First-principles data

TiN (Fm-3m), in shear on (111) along [1-10], other stresses relaxed / r²SCAN / modulus of rigidity at low strain: 223 GPa